DFT results

Within DFT-r2SCAN, Sr3Pd3Ag in Cmcm is found to have a palladium 4d occupation number per atom of 9.7, an occupied Pd 4d band center relative to the Fermi level of -2.61 eV, a silver 4d occupation number per atom of 9.9 and an occupied Ag 4d band center relative to the Fermi level of -4.77 eV.

AlSiO3 in P-31m was studied in DFT-r2SCAN, where its aluminum 3p occupation number per atom equals 0.7, its occupied Al 3p band center relative to the valence band maximum equals -5.18 eV, its silicon 3p occupation number per atom equals 1.3, its occupied Si 3p band center relative to the valence band maximum equals -4.38 eV, its oxygen 2p occupation number per atom equals 5.2 and its occupied O 2p band center relative to the valence band maximum equals -3.83 eV.

Within DFT-r2SCAN, BCaIr in No. 187 is found to have an iridium 5d occupation number per atom of 8.1, an occupied Ir 5d band center relative to the Fermi level of -3.51 eV, a boron 2p occupation number per atom of 2.6 and an occupied B 2p band center relative to the Fermi level of -4.11 eV.

CuInLu in No. 189 was studied in DFT-r2SCAN, where its indium 5s occupation number per atom equals 1.1, its occupied In 5s band center relative to the Fermi level equals -6.08 eV, its indium 5p occupation number per atom equals 2.5 and its occupied In 5p band center relative to the Fermi level equals -2.74 eV.

Within r2SCAN+rVV10, C₁₀H₈N₁₄O₁₀ in No. 2 is found to have a nitrogen 2p occupation number per atom of 2.8 and an occupied N 2p band center relative to the valence band maximum of -5.45 eV.

Ni₂PtSn in No. 123 was studied in DFT-r2SCAN, where its tin 5p occupation number per atom equals 2.8 and its occupied Sn 5p band center relative to the Fermi level equals -4.83 eV.

Within r2SCAN+rVV10, C₄H₄BrKN₂O₃ in No. 14 is found to have a potassium 3p occupation number per atom of 6.0, an occupied K 3p band center relative to the valence band maximum of -11.48 eV, a carbon 2p occupation number per atom of 2.2, an occupied C 2p band center relative to the valence band maximum of -6.32 eV, an oxygen 2p occupation number per atom of 4.7 and an occupied O 2p band center relative to the valence band maximum of -3.42 eV.

Bi₃Er₅ in No. 62 was studied in r2SCAN+rVV10, where its erbium 5d occupation number per atom equals 2.2, its occupied Er 5d band center relative to the Fermi level equals -1.96 eV, its bismuth 6s occupation number per atom equals 1.6, its occupied Bi 6s band center relative to the Fermi level equals -11.58 eV, its bismuth 6p occupation number per atom equals 3.7 and its occupied Bi 6p band center relative to the Fermi level equals -3.20 eV.